Computed values

crystal & system & functional & remark & E$_{bind}$ (> 0 if bound) relative to interstitial F 4.0 Å into amorphous HfO$_2$, E$_F$ at VBM (a-InGa$_3$Zn$_2$O$_8$) [eV] \\
\hline
V_O with added F near the a-HfO$_2$/a-InGa$_3$Zn$_2$O$_8$ interface & 0.2 Å into the amorphous HfO2 from interface 1 & r²SCAN & one site in one model; includes a wider rearrangement of the stack; a lower structure may be missing; not checked against measurements & 0.72 \\